DFT results

* Ti-Ni compound Ti3Ni4 [I4/mmm]: EAM (force field) (remark: doubtful: it relaxed to a cell whose proportions differ from the given one's by over 8%) bulk modulus K 122 GPa
* Zn2Cd2SSeTe2 [Amm2], under biaxial strain of -1.6% in the (001) plane: PBEsol+D3(BJ) (remark: doubtful: the differences between the cells may be largely numerical noise or rounding) harmonic mean of the directional hole effective masses 0.177 m₀
* PSO [I4/mmm]: HSE06 (remark: doubtful: it includes the strain energy of another functional's geometry) E_f 0.00 eV/atom
* Ti-Mn-Pd-Cd compound TiMnPdCd [Pmmm], under biaxial strain of +1.5% in the (010) plane: PBEsol+DMFT maximum PM-phase persistent d-shell moment 2.046 μ_B, instantaneous d-shell moment (maximum over sites) 2.757 μ_B